HSE06 run on a Si dangling bond (backed by three N) with P in place of the Si near the interface of Si3N4 on the polar faces of Al0.25Ga0.75N, 1.0 Å into the amorphous Si3N4 from interface 2, the N face, (000-1), of Al0.25Ga0.75N against Si3N4 (remark: one site in one model; this method missed its lab check) finished: isotropic P-31 hyperfine coupling of the atom with the most spin (charge state +1) = 1955.7 MHz